Simulation summary

1. HfTiC2 in R-3m: vdW-DF-cx (remark: doubtful: it includes the strain energy of another functional's geometry) E_f -1.01 eV/atom
2. Sc₂Ge₂Te₅ in P-3m1: PBE (remark: doubtful: it includes the strain energy of another functional's geometry) E_f -0.68 eV/atom
3. palladium silicide Pd₂Si in Pnnm: PET-MAD-S 1.6 (machine-learned potential) E_f -0.46 eV/atom; vs measured: Pd2Si (P-62m): formation enthalpy = -240.2 kJ/mol
4. Heusler TiRu₂Al: BLYP E_f -0.77 eV/atom
5. Cu-Sn compound CuSn in R-3m: PET-OMAD-S (machine-learned potential) E_f 0.13 eV/atom
6. niobium platinum telluride NbPt₂Te₆ in C2/m: PBEsol E_f -0.30 eV/atom
7. SnTi₂N₂O in I4mm: PBEsol E_f -1.32 eV/atom
8. indium gallium aluminum arsenide In₂GaAlAs₄ in R3m: LDA E_f -0.29 eV/atom